First-principles data

According to r2SCAN, the (100) surface of CoAlGe (P21/m) (no spin) has a work function of 4.67 eV.
According to RPBE, the Pd4S (102) surface (#114) has a work function of 4.80 eV.
According to RPBE, the Pt6Si5 (001) surface (#11) has a work function of 4.90 eV.
At the r2SCAN level, the Sr2Ti2O5 (001) surface (#123) shows a work function of 2.79 eV.
At the r2SCAN level, the (110) surface of Pt3Si4 (C2/m) shows a work function of 4.90 eV.
At the r2SCAN level, the V2Mo13 (1-10) surface (#2) shows a work function of 4.01 eV.
At the r²SCAN+rVV10 level, the (210) surface of Sr4GaSb (Pnma) shows a work function of 2.98 eV.
At the r2SCAN level, the Ni8Si2P (40-1) surface (#12) (spin polarization neglected) shows a work function of 4.48 eV.
According to r2SCAN, the MnCo5Al4 (11-20) surface (#166) has a work function of 4.79 eV.
At the PBEsol level, the Ti2Si (332) surface (#140) shows a work function of 4.18 eV.
According to r2SCAN, the (310) surface of BaAu4Sn12 (Im-3) has a work function of 4.26 eV.
At the r2SCAN level, the (112) surface of ZrGa3 (I4/mmm) shows a work function of 3.81 eV.
At the r2SCAN level, the TaMn2B4 (001) surface (#71) shows a work function of 3.40 eV.
According to PBEsol, the pyrite-type RhTe2 (210) surface has a work function of 4.70 eV.
According to r2SCAN, the Ti5FeSb2 (110) surface (#140) has a work function of 4.09 eV.
According to PBEsol, the Nb4CoSi (112) surface (#124) (spin polarization neglected) has a work function of 4.22 eV.
At the r2SCAN level, the (0001) surface of CaB2C6 (P6/mmm) shows a work function of 2.51 eV.
According to r2SCAN, the Fe2MnSi (331) surface (#225) has a work function of 4.24 eV.
At the PBEsol level, the Cr3Si-type Nb3Os (111) surface shows a work function of 3.85 eV.
At the r2SCAN level, the CaLu2Co9 (11-26) surface (#166) shows a work function of 3.54 eV.
According to r2SCAN, the (112) surface of HfCoGe (Pnma) has a work function of 4.33 eV.
At the r2SCAN level, the (103) surface of YCu2Sb2 (P4/nmm) shows a work function of 4.30 eV.
According to r2SCAN, the Ti3Ta2C4 (40-1) surface (#12) has a work function of 3.76 eV.
According to PBEsol, the Y2Ge (10-10) surface (#189) has a work function of 3.07 eV.